SnHgAg$_2$Te$_4$ (space group I-42m), temperature: 300, mass of: Hg, mass: 112.4 / Boltzmann equation in r²SCAN+rVV10, with Hg's mass set to 112.4 (remark: without scattering by electrons) / Tr(κ$_{ph}$)/3 at T = 300 K from the phonon Boltzmann equation at the r2SCAN level, with one atomic species assigned a different mass: 0.75 W/(m K) / lattice thermal conductivity along the most conductive direction at 300 K (BTE, r2SCAN, atomic mass of one element changed): 0.77 W/(m K) / lowest directional κ$_L$ at 300 K (r2SCAN, phonon BTE, mass of one element altered): 0.73 W/(m K) / κ$_L$,max/κ$_L$,min at 300 K (r²SCAN, BTE, mass of one element modified): 1.04 / isotopically pure average lattice thermal conductivity at 300 K (r2SCAN, BTE, one element's mass changed): 0.76 W/(m K) / a-axis lattice thermal conductivity κ$_{lat}$ at 300 K with mass substitution on one element (r2SCAN, phonon BTE): 0.77 W/(m K)
CoTbC (space group P4$_2$/mmc) / r2SCAN / bulk modulus B$_0$: 137 GPa
GaCu$_3$Tl$_2$Se$_4$ (010) (space group C222) / r²SCAN+rVV10 / E$_{vac}$ − E$_{VBM}$: 3.6 eV
Ag$_2$GeS$_3$ (space group Cc) / r2SCAN / ΔH$_f$: -0.3 eV/atom; vs observed: Ag2GeS3 (Cmc21): formation enthalpy -198 kJ/mol, or -0.342 eV/atom (298 K, EMF)
InY$_3$S$_6$ (100) (space group Pnnm) / r2SCAN / E$_{surf}$: 0.5 J m-2
Cu2HgGeTe3S (space group Cm) / HSE06 / computed energy band gap: 0.4 eV
As$_4$S$_4$ (space group C2/c) / HSE06 / computed energy band gap: 2.4 eV; vs observed: As4S4 (α-realgar, P21/c): band gap 2.4 eV
GaCu$_2$BS$_4$ (space group I-4) / HSE06 / lattice thermal conductivity along the a axis at 300 K from the Boltzmann transport equation with HSE06: 5.83 W/(m K) / κ$_{ph}$,b (300 K, HSE06 BTE): 5.83 W/(m K) / lattice thermal conductivity along the c axis at 300 K (BTE, HSE06): 6.15 W/(m K) / thermal-conductivity-weighted median phonon mean free path at 300 K from HSE06 BTE calculations: 126.8 nm / average isotopically pure lattice thermal conductivity at 300 K (BTE, HSE06): 6.01 W/(m K) / four-phonon scattering fraction for heat-carrying phonons at 300 K (BTE, HSE06): 10.2 %